Calculated properties

compound, system, theory, remark, result
bare (10-10) face of AlN, "surface Al atom (bonded to H and 3 N; level with the adsorbate-free surface's top heavy atom) beside intact adsorbed SiHCl3, coverage 1.08 per nm²", r2SCAN on r2SCAN+rVV10 geometries, "partly dissociated, with a bond stretched by over 18%; at best metastable, as a reacted form is lower", "Bader charge of Al (ground state) 2.38 e; Bader charge of Al (with the core hole, counting its charge) 2.57 e"
"Al2O3 (amorphous, 7.2 surface F per nm²)", "surface Al atom (bonded to F and 4 O, and to C of the adsorbate; 1.7 Å below the adsorbate-free surface's top heavy atom) beside intact adsorbed Pt(MeCp)Me3, coverage 0.90 per nm²", r2SCAN on r2SCAN+rVV10 geometries, "one small patch, and a learned potential made the glass; the surface is metastable, as it has a lower form", "Bader charge of Al (ground state) 2.50 e; Bader charge of Al (with the core hole, counting its charge) 2.76 e"
baddeleyite-type hafnia, "Al_Hf–Cu_i pair, charge +2, atom: Al with 6 O at 1.84 to 2.19 Å and 1 Cu at 2.52 Å, part of the defect", r2SCAN, -, Bader charge of Al (ground state) 2.52 e
rhombohedral perovskite LAO, "V_Al–V_O pair, charge -3, atom: Al with 5 O at 1.91 to 1.92 Å, 1.9 Å from the defect", r2SCAN, the vacancy's electrons may be shared out unevenly, Bader charge of Al (ground state) 1.76 e; change in the Bader charge of Al (from the perfect crystal) -0.76 e
uncovered (111) face of aluminum, "surface Al atom (bonded to 6 Al, and to C of the adsorbate; 0.6 Å above the adsorbate-free surface's top heavy atom) beside the adsorbed product of the step GaMe3 → GaMe2* + Me*, coverage 0.91 per nm²", r2SCAN on r2SCAN+rVV10 geometries, the product may have lower forms, "Bader charge of Al (ground state) 0.99 e; Bader charge of Al (with the core hole, counting its charge) -0.24 e"
clean (10-10) surface of β-Si3N4, "Al atom (in AlCl; bonded to Cl, and to 3 N of the surface) of reacted AlCl3 (split into AlCl (on N) and 2 × Cl (on Si)), coverage 0.76 per nm²", r2SCAN on r2SCAN+rVV10 geometries, other products may be lower, "Bader charge of Al (ground state) 2.39 e; Bader charge of Al (with the core hole, counting its charge) 2.63 e; adsorbate's gain of Bader electrons with the core hole (which overstates the charge transfer) 0.48"
Ti3AlC–monoclinic HfO2–Ti3AlC junction with all three layers (001)-oriented, Al atom (bonded to 1 O at 1.90 Å and 5 Ti at 2.76 to 3.14 Å; 2.7 Å from the defect's centre; in the electrode's outer plane) at a Ti vacancy (in the electrode's outer plane) in a stack, r2SCAN, one small model of the interface; atoms move off their sites; the stack's own moments are left out, Bader charge of Al (ground state) -0.03 e